formula, space group, case, functional, remark, result
"gallium zinc oxide (amorphous, 1 Ga per 1 Zn)", -, "19 non-hydroxyl O atoms (those within 4 Å of the defect) at an O vacancy holding two H (charge +2; as one H on metal and a hydroxyl; the missing O was bonded to 2 Ga and 1 Zn; nearest metals Zn at 1.7 Å, Ga at 1.8 Å, Ga at 3.0 Å, Ga at 3.1 Å and Ga at 3.6 Å)", r²SCAN, "not checked against measurements; a learned potential made the glass; includes a lasting rearrangement of the glass; without the cell's charged background, about 0.2 eV higher per unit of positive charge", mean initial-state O 1s binding-energy shift (relative to the same atoms without the defect) 0.25 eV
gaseous Zr(GeH3)(NMe2)3, -, name: tris(dimethylamido)(germyl)zirconium, r²SCAN-D4//ωB97X-D3(BJ), not checked against measurements, vertical ionization energy 7.26 eV; adiabatic ionization energy 7.03 eV; adiabatic electron affinity 0.16 eV; anion vertical detachment energy 0.60 eV
β-Ga2O3 (C2/m) with Ta on 4.17% of the Ga sites (1.6×10²¹ cm⁻³), -, "periodic array of neutral dopants, site beside 6 O, at the undoped r2SCAN lattice, site symmetry m, no spin-orbit coupling", TASK on r²SCAN geometries, "not checked against measurements; dopant states pin the Fermi level, so the carrier count is an estimate", mean energy of the second-lowest majority-spin Ta d level in the conduction band (above the valence band edge) 5.56 eV; bottom of the second-lowest majority-spin Ta d level in the conduction band (above the valence band edge) 5.46 eV; top of the second-lowest majority-spin Ta d level in the conduction band (above the valence band edge) 5.71 eV; filling of the second-lowest majority-spin Ta d level in the conduction band 0.0 %; share on Ta of the second-lowest majority-spin Ta d level in the conduction band 75 %
bare TiN(100), -, "O atom (bonded to C, and to Ti of the surface) of intact adsorbed HCHO, coverage 0.86 per nm²", PBEsol ΔSCF on r²SCAN+rVV10 geometries, "its lab check passed, but had no case like this", "core-level O 1s binding energy (from the Fermi level, calibrated to one measured line) 530.64 eV"
α-cristobalite SiO2(101) with 4.9 single silanols per nm², -, "C atom (in C4H12NO3Si; bonded to H, N, O and C) of the adsorbed product of the step O-SiH2(NEt2)* + O3 → O-SiH2(NEtCHMe-OOOH)* (earlier: SiH2(NEt2)2 binds at O-H and loses NEt2 as HNEt2), coverage 0.61 per nm²", r²SCAN on r²SCAN+rVV10 geometries, the product may have lower forms, "Bader charge of C (ground state) 0.80 e; Bader charge of C (with the core hole, counting its charge) -0.31 e; adsorbate's gain of Bader electrons with the core hole (which overstates the charge transfer) 0.08"
protonolysis reaction Rh(CH3O)F5(g) + CH3OH(g) → Rh(CH3O)2F4(g) + HF(g), -, -, transition-state theory with Eckart tunneling on ωB97M-V//ωB97X-D3(BJ), "this method missed its lab check on rates; spin-contaminated; a ground state's spin is unsure; needs a change of spin, so may be far slower; another path, which needs no crossing of spins, may set the rate; overstated, as the saddle lies below the reactants", "log10 of the reaction probability per collision (100 °C, quartet path, high-pressure limit) -0.4; log10 of the reaction probability per collision (200 °C, quartet path, high-pressure limit) -1.0; log10 of the reaction probability per collision (300 °C, quartet path, high-pressure limit) -1.4; log10 of the reaction probability per collision (400 °C, quartet path, high-pressure limit) -1.7"
GaN, -, "germanium incorporated on the gallium sublattice neighboring magnesium incorporated on the gallium sublattice (GeGa–MgGa), charge 0, C1 symmetry, local vibrational mode: the highest of 4, mostly of atoms other than the defect's Mg", r²SCAN, may lie within the host's longitudinal optical band, harmonic wavenumber 757 cm-1
alpha-Al2O3, R-3c, "interstitial Fe, charge +1, 3 unpaired electrons, no free-carrier scattering, 1e20 defects/cm³, averaged over directions", HSE06 (partly with r²SCAN force constants) + T-matrix and Boltzmann transport, the same calculation in r2SCAN missed its lab check on dopants that give free carriers; the defect's scattering is probably a little low; leaves out scattering by the defect's spin or reorientation, lattice thermal conductivity at 300 K (free paths limited by boundaries to 20 nm) 10.2 W/(m K); lattice thermal conductivity at 300 K (free paths limited by boundaries to 100 nm) 15.4 W/(m K); lattice thermal conductivity at 300 K (free paths limited by boundaries to 1000 nm) 22.2 W/(m K)
an O vacancy near the interface of amorphous Al2O3 on amorphous SiO2, -, 2.6 Å into the amorphous Al2O3 from interface 1, HSE06, one site in one model; a metastable level; includes a wider rearrangement of the stack; a lower structure may be missing; this method missed its lab check, transition level above valence band of amorphous Al2O3 (+2/+1) 4.29 eV
adlayer of dmap on Al-terminated NiAl(100), -, "1.0 nm² cell, dmap: 1-dimethylamino-2-propoxide", rev-vdW-DF2, "a forced packing, past saturation", work function (5.0 per nm²) 2.96 eV; mean Bader charge per adsorbate (5.0 per nm²) -0.91 e; work function (6.0 per nm²) 3.05 eV; mean Bader charge per adsorbate (6.0 per nm²) -0.89 e
hexagonal BN, -, "magnesium incorporated on the boron sublattice (MgB), at the measured lattice, charge 0, spin 1/2, about C1 symmetry, nucleus: B with 3 N at 1.43 to 1.45 Å, 1.43 Å from the atom with the most spin", HSE06, in a test radical the isotropic part was over 25% off the all-electron value, principal ¹¹B hyperfine value (smallest in size) -1.37 MHz; principal ¹¹B hyperfine value (middle in size) -15.1 MHz; principal ¹¹B hyperfine value (largest in size) -18.2 MHz; core-polarization part of the isotropic ¹¹B hyperfine coupling 0.17 MHz
homogeneous gas reaction AlF3 + GeH3 → AlF2 + GeH3F (abstraction route), -, -, CCSD(T)//ωB97X-D3(BJ), -, reaction enthalpy at 298 K 120.0 kJ/mol
bilayer of a-HfO2 on top of a-InGaZn4O7, -, "O vacancy with added 2 H (charge +4; 2.0 Å into the amorphous InGaZn4O7 from the interface; nearest its centre are H at 0.8 Å, O at 1.3 Å and O at 1.5 Å) in a stack", PBEsol on HSE06 geometries, atoms' shifts narrowly missed their lab check; one small model of the interface; includes a wider rearrangement of the stack; the passivant doesn't stay bonded at the defect, initial-state O 1s binding-energy shift caused by the defect (one atom 4.5 Å from the defect's centre) 0.81 eV; initial-state Ga 2p binding-energy shift caused by the defect (one atom 4.6 Å from the defect's centre) 0.59 eV; initial-state O 1s binding-energy shift caused by the defect (one atom 4.7 Å from the defect's centre) 1.50 eV; initial-state Zn 2p binding-energy shift caused by the defect (one atom 4.8 Å from the defect's centre) 0.36 eV; initial-state In 3d binding-energy shift caused by the defect (one atom 5.0 Å from the defect's centre) 0.74 eV; initial-state Zn 2p binding-energy shift caused by the defect (one atom 5.1 Å from the defect's centre) 0.24 eV
Si(111):OH (1 ML OH on the top Si atoms) after substitution of 5.2 OH nm⁻² by Cl, -, 1.15 nm² cell, r²SCAN+rVV10, -, number of broken back bonds in the cell 0
zinc blende SZn, F-43m, platinum incorporated on the zinc sublattice (PtZn), DD-RSH-CAM, -, "distance from the Pt atom to its nearest neighbour, S (charge +2) 2.28 Å; displacement of the Pt atom from the lattice site (charge +2) 0.31 Å; distance from the Pt atom to its nearest neighbour, S (charge +1) 2.35 Å; displacement of the Pt atom from the lattice site (charge +1) 0.04 Å; distance from the Pt atom to its nearest neighbour, S (charge 0) 2.34 Å; displacement of the Pt atom from the lattice site (charge 0) 0.31 Å"
beta-Ga2O3, -, "fluorine incorporated on the oxygen sublattice neighboring iron incorporated on the gallium sublattice (FO–FeGa), charge 0, spin 2, on the O site with 3 Ga at a mean 1.91 Å and the Ga site with 6 O at a mean 2.00 Å, about C1 symmetry, nucleus: Ga with 4 O at 1.82 to 1.87 Å, 3.3 Å from the atom with the most spin", PBEsol on HSE06 geometries, the isotropic part lacks core polarization, isotropic ⁶⁹Ga hyperfine coupling a 9.69 MHz; axial ⁶⁹Ga hyperfine coupling b (A∥ = a + 2b) 0.72 MHz
monoclinic HfO2, P21/c, "Sr on Hf's site next to W on Hf's site, charge -2, spin 1, about C1 symmetry, nucleus: Hf with 7 O at 2.04 to 2.24 Å, 3.53 Å from the atom with the most spin", PBEsol on HSE06 geometries, -, net spin on the atom (in its Voronoi cell) 0.006 electrons
initially clean asymmetric-dimer Ge(100)-p(2×2) with F added to a coverage of 1.6 × 10¹⁴ atoms/cm², -, "recoil ejection of F from the surface, kick along the outward normal to the F atom, which has 1 F-Ge bond to the surface and is outermost, 1.28 nm² cell at 0 K, one trajectory after a recoil of 5.173 eV", r²SCAN molecular dynamics, -, rise of the F (at 7.8 fs) 0.53 Å; rise of the F (at 17.3 fs) 1.06 Å; rise of the F (at 27.1 fs) 1.50 Å; rise of the F (at 41.23 fs) 2.03 Å; rise of the F (at 57.56 fs) 2.55 Å
AlN(10-10) with one OH on each top Al and one H on each top N, -, "etch step *NH + HF(g) → F (on 1 Al) + *NH-H (HF splitting its H-F bond), 0.93 nm² cell", rev-vdW-DF2//r²SCAN+rVV10, "not checked against measurements; the surface is metastable, as it has a lower form", adsorption energy before reaction (negative if bound) -0.72 eV; reaction energy (from the separated reactants to the product) 0.95 eV
Ge–Ge bond rupture on OH⁻ attack in aqueous medium (germanium represented by the cluster Ge(OH)F2–GeH3), -, "3 further explicit waters, etchant at 1 mol/L, associative path", PBE0-D3(BJ)/SMD//B3LYP-D4, this method missed its lab check, "Gibbs energy of the reactant complex relative to the separated reactants (25 °C) -5.1 kJ/mol; Gibbs energy of the first transition state relative to the separated reactants (Ge-O forms and 2 H transfers, 25 °C) 21.7 kJ/mol; Gibbs energy of the first intermediate relative to the separated reactants (adduct, 25 °C) -39.9 kJ/mol; Gibbs energy of the second transition state relative to the separated reactants (Ge-Ge breaks, 25 °C) 80.8 kJ/mol; Gibbs energy of the second intermediate relative to the separated reactants (with the bond broken and a new group on the center, 25 °C) 70.3 kJ/mol; Gibbs energy of the third transition state relative to the separated reactants (H transfer, 25 °C) 73.8 kJ/mol"
amorphous In-Ga oxide (In:Ga = 1:1), -, "O atom (of a hydroxyl; neighbours In at 2.12 Å (which has 6 O), In at 2.12 Å (5 O), In at 2.64 Å (6 O); H at 0.972 Å; 0.97 Å from the defect) at two interstitial H from a split H2 (charge 0; as one H on metal and a hydroxyl; the metals nearest to either H are In at 1.8 Å, Ga at 2.3 Å, In at 2.7 Å, In at 2.7 Å and In at 2.8 Å)", LAK on r²SCAN geometries, such values missed their lab check; a learned potential made the glass, quadrupole coupling C_Q of ¹⁷O -5.82 MHz; field-gradient asymmetry η 0.58
amorphous In-Ga-Zn-O (In:Ga:Zn = 3:1:1), -, "O atom (bonded to 3 In and 1 Zn at 1.96 to 2.24 Å), defect-free, quenched sample 7", r²SCAN with semicore states, such values missed their lab check; a learned potential made the glass, quadrupole coupling C_Q of ¹⁷O -1.93 MHz
methylated silica glass (SiCOH) with equal numbers of methyl groups and Si atoms (simulation cell Si22C22O33H66), -, "reaction Si-O + CH3OH → Si-OCH3 + H-O of one molecule with one Si-O bond, at one 1.63 Å bond picked for a low transition state, with the attacked Si bonded to 3 O and 1 C, and the leaving O to 2 Si at an angle of 132° to the bond", rev-vdW-DF2 on r²SCAN+rVV10 geometries, not checked against measurements; the glass is a bond-switching model, energy of the molecule beside the bond before it reacts (relative to the free gas and the empty glass) -0.47 eV
Pb atom dissolved interstitially in amorphous Si3N4, -, "charge 0, mean over cells' lowest sites", PBEsol on r²SCAN geometries, not checked against measurements; a learned potential made the glass; the guest binds to a flaw of the glass in some cells, solution energy (against bulk Pb) 1.27 eV
zinc blende GaN with Zn on 25% of the cation sites and Sn on 25% of the cation sites, -, "stress-free, one quasi-random Ga24Zn12Sn12N48 cell", r²SCAN+rVV10, -, effective coordination number of N 3.9; mean bond length of N 1.997 Å
AlAs, F-43m, "recoiling Al atom, bonded to 4 As, 144-atom cell at 0 K, kicked along [-1 0.15 0.55], 46° from pointing at a bonded neighbour, on a line that passes 1.1 Å from the As atom 4.6 Å ahead", r²SCAN molecular dynamics, -, farthest excursion of the struck atom (after a recoil of 6.91 eV) 2.53 Å; farthest excursion of the struck atom (after a recoil of 8.29 eV) 2.79 Å; farthest excursion of the struck atom (after a recoil of 9.95 eV) 2.94 Å; farthest excursion of the struck atom (after a recoil of 11.9 eV) 3.02 Å; farthest excursion of the struck atom (after a recoil of 14.3 eV) 3.10 Å; farthest excursion of the struck atom (after a recoil of 17.2 eV) 3.17 Å
WC, P-6m2, F trapped at a vacancy of C, RPBE on rescaled r²SCAN geometries, not checked against measurements, log10 of the vacancies per host atom needed to trap half of the F (100 °C) -58.7; log10 of the vacancies per host atom needed to trap half of the F (400 °C) -32.9; log10 of the vacancies per host atom needed to trap half of the F (800 °C) -21.0
antipolar orthorhombic (Pbca) HfO2 with La on 6.25% of the cation sites and Ta on 6.25% of the cation sites, -, "clamped to the polar phase's (001) plane at 0% biaxial strain, in its own lowest orientation, one quasi-random Hf28La2Ta2O64 cell", r²SCAN+rVV10, not checked against measurements, energy relative to the polar Pca21 film -17.1 meV per formula unit
BCl3 adsorbate on an InP(100)-(2×2) slab ending in P dimers that each hold one H atom, -, "coverage 0.72 per nm², intact", rev-vdW-DF2//r²SCAN+rVV10, not checked against measurements, adsorption energy (negative if bound) -1.03 eV
zinc-blende GaAs, F-43m, "As on Ga's site next to C on As's site, charge +1, C3v symmetry, local vibrational mode: the highest of 2, 2-fold degenerate", r²SCAN, -, "harmonic wavenumber 517 cm-1; harmonic wavenumber (64-site cell, one k-point) 523 cm-1; harmonic wavenumber (¹³C in place of ¹²C at the defect's C) 498 cm-1"
clean Ru(0001), -, "C atom (bonded to 3 H and O) of intact adsorbed Hf(MeCp)2Me(OMe), coverage 0.63 per nm²", PBEsol ΔSCF on r²SCAN+rVV10 geometries, "its lab check passed, but had no case like this; partly dissociated, with a bond stretched by over 18%; at best metastable, as a reacted form is lower", "core-level C 1s binding energy (from the Fermi level, calibrated to one measured line) 285.87 eV"
otherwise clean AlSb(110), -, "reaction H2(g) + Cl* → H* + HCl(g) (exchange with a surface group; the molecule's H atom bonds to the surface group's Cl atom, and the rest of the molecule stays on the surface) at a surface Al atom, a neighbouring Sb bears H, 1.61 nm² cell", rev-vdW-DF2//r²SCAN+rVV10, not checked against measurements, "activation barrier (from the start of the path) 1.71 eV; transition-state energy (relative to the separated reactants) 1.63 eV; overall barrier (largest rise from any state to a later one, desorption included) 1.71 eV"